Calculated properties

1. TiCr2 in Fd-3m, V substituting for Ti, 1 in 8: GGA-PBEsol substitution energy 0.37 eV
2. Ag₂S in P2₁2₁2₁, (001) surface plane, slab thickness = 10.6 Å: GGA-PBEsol surface energy per unit area 0.45 J m⁻²
3. BaMgBiF in P4/nmm, (100) surface plane, slab thickness = 9.3 Å: r2SCAN+D3(BJ)-ATM surface energy per unit area 0.72 J m⁻²
4. Rh₂Pd in I4/mmm, Ni_Rh, 1 out of 18: r²SCAN (remark: doubtful: the cells may be in different spin or electronic states, so their differences needn't come from the stated change) substitution energy -0.17 eV
5. CsFeMo₂O₈ in P3̄, Liᵢ⁰, 36-site supercell: r²SCAN (remark: not the ground state) theoretical maximum gap around the Fermi energy 1.836 eV, theoretical HOMO-LUMO gap 0.019 eV
6. V₇Ni₆ in R3̄m, Nb_V (6-fold site), 1 out of 28: HSE substitution energy 0.63 eV
7. Si₂GeSn in P1, As_Sn (next to 4 Si), 1 out of 8: LDA (remark: doubtful: it includes the strain energy of another functional's geometry) substitution energy -0.39 eV
8. Ag₅Cu in Amm2, (010) surface plane, slab thickness = 5.6 Å: GGA-PBEsol D(E) averaged from about 0.2 eV below to about 0.2 eV above EF 0.365 states/eV per atom
9. MoVTe₄ in P3̄m1: HSE theoretical maximum gap around the Fermi energy 0.452 eV, theoretical HOMO-LUMO gap 0.452 eV, largest local magnetic moment (spin contribution) 1.492 μB
10. BaSrNCl in R3m, Vac_Sr⁰, 28-atom supercell, elemental reference states: r²SCAN E_f 4.20 eV
11. Ag2Te3 in Immm, (010) surface, 4.3 Å film: HISS D(E) averaged from about 0.2 eV below to about 0.2 eV above EF 0.250 states/eV per atom
12. BaPdSb₂ in P2₁/m: HSE D(E) averaged from about 0.4 eV below to about 0.4 eV above EF 0.313 states/eV per atom
13. MnPtNi₄ in P2/m: HSE magnetic moment per atom 1.32 μB per atom
14. Au2AgIn2Sn in P-4m2, neutral Sn-on-Ag antisite, 24-atom cell, from the pure elements: LDA (remark: doubtful: it includes the strain energy of another functional's geometry) E_f -0.92 eV
15. PdNi₆ in R3̄m: r²SCAN E_f 0.06 eV atom⁻¹
16. Rb₂CdF₂Cl₂, (100) thin film, ca. 9 Å thick, in the ordered crystal's own setting, outermost Cd sites occupied by Cu: vdW-DF-cx (remark: doubtful) work function φ 5.25 eV